Calculated properties

monoclinic hafnium oxide, Hg at the Hf position (HgHf), spin state with total moment 0 μB for defect charge 0 and 1 μB for defect charge -1 by HISS -> mass-weighted lattice relaxation ΔQ between the 0 and -1 charge states 5.17 amu^½ Å, largest atomic displacement between the 0 and -1 charge states 0.80 angstrom